Calculated properties

Compound, Case, Theory, Remark, Result
gas-phase reaction SO2Cl2 → SO2Cl + Cl, -, ωB97M-V//PBE0-D3(BJ), not checked against measurements, bond-breaking enthalpy at 298 K 253.0 kJ/mol; Gibbs free energy of reaction at 298 K and 1 bar 208 kJ/mol; Gibbs free energy of reaction at 500 K and 1 bar 177 kJ/mol; Gibbs free energy of reaction at 700 K and 1 bar 147 kJ/mol
gas-phase reaction CrF4 → CrF3 + F, -, ωB97M-V//PBE0-D3(BJ), -, bond-breaking enthalpy at 298 K 360.6 kJ/mol; Gibbs free energy of reaction at 298 K and 1 bar 316 kJ/mol; Gibbs free energy of reaction at 500 K and 1 bar 287 kJ/mol; Gibbs free energy of reaction at 700 K and 1 bar 257 kJ/mol
gas-phase reaction BiMe2(NHtBu) → BiMe2 + NHtBu, -, ωB97M-V//PBE0-D3(BJ), not checked against measurements, bond-breaking enthalpy at 298 K 208.2 kJ/mol; Gibbs free energy of reaction at 298 K and 1 bar 153 kJ/mol; Gibbs free energy of reaction at 500 K and 1 bar 114 kJ/mol; Gibbs free energy of reaction at 700 K and 1 bar 75 kJ/mol
gas-phase reaction Cr(thd)3 → Cr(thd)2 + thd, "thd: 2,2,6,6-tetramethyl-3,5-heptanedionato", ωB97M(2)//PBE0-D3(BJ), not checked against measurements, bond-breaking enthalpy at 298 K 365.9 kJ/mol
the gas-phase reaction ReCl5 → ReCl4 + Cl, -, CCSD(T)//PBE0-D3(BJ), a ground state's spin is unsure, bond-breaking enthalpy at 298 K 253.7 kJ/mol
the gas-phase reaction Ba(thd)2 → Ba(thd) + thd, "thd: 2,2,6,6-tetramethyl-3,5-heptanedionato", ωB97M-V//PBE0-D3(BJ), not checked against measurements, bond-breaking enthalpy at 298 K 487.6 kJ/mol; Gibbs free energy of reaction at 298 K and 1 bar 425 kJ/mol; Gibbs free energy of reaction at 500 K and 1 bar 378 kJ/mol; Gibbs free energy of reaction at 700 K and 1 bar 331 kJ/mol
gas-phase reaction SiCp(NMe2)3 → Si(NMe2)3 + Cp, -, ωB97M(2)//PBE0-D3(BJ), not checked against measurements, bond-breaking enthalpy at 298 K 328.0 kJ/mol
the gas-phase reaction Rh(acac)(C2H4)2 → Rh(acac)(C2H4) + C2H4, acac: acetylacetonato, PBE0-D3(BJ), not checked against measurements, "bond-breaking enthalpy at 298 K 175.7 kJ/mol; ΔrS(298 K, 1 bar) 181 J/(mol K)"
the gas-phase reaction Mo(NtBu)2Me2 → Mo(NtBu)2Me + Me, -, ωB97M(2)//PBE0-D3(BJ), -, bond-breaking enthalpy at 298 K 296.3 kJ/mol
gas-phase reaction BMe2(iBu) → BMe2 + iBu, -, CCSD(T)//PBE0-D3(BJ), not checked against measurements, bond-breaking enthalpy at 298 K 420.1 kJ/mol
gas-phase reaction MoMe6 → MoMe5 + Me, -, ωB97M-V//PBE0-D3(BJ), -, bond-breaking enthalpy at 298 K 98.3 kJ/mol; Gibbs free energy of reaction at 298 K and 1 bar 40 kJ/mol; Gibbs free energy of reaction at 500 K and 1 bar 1 kJ/mol; Gibbs free energy of reaction at 700 K and 1 bar -37 kJ/mol
gas-phase reaction MoO2Cl2(AsH3) → MoO2Cl2 + AsH3, -, PBE0-D3(BJ), this method missed its lab check, "bond-breaking enthalpy at 298 K 11.7 kJ/mol; ΔrS(298 K, 1 bar) 126 J/(mol K)"
the gas-phase reaction LuCl3 → LuCl2 + Cl, -, r²SCAN-D4//PBE0-D3(BJ), not checked against measurements, bond-breaking enthalpy at 298 K 508.3 kJ/mol
gas-phase reaction WO3 → WO2 + O, -, CCSD(T)//PBE0-D3(BJ), not checked against measurements, bond-breaking enthalpy at 298 K 577.4 kJ/mol
the gas-phase reaction Ga(nacnac)3 → Ga(nacnac)2 + nacnac, "nacnac: N,N'-dimethyl-2,4-pentanediiminato", PBE0-D3(BJ), not checked against measurements, "bond-breaking enthalpy at 298 K 268.5 kJ/mol; ΔrS(298 K, 1 bar) 278 J/(mol K)"
gas-phase reaction BMe2(dmp) → BMe2 + dmp, dmp: 3-dimethylaminopropyl, r²SCAN-D4//PBE0-D3(BJ), not checked against measurements, bond-breaking enthalpy at 298 K 442.4 kJ/mol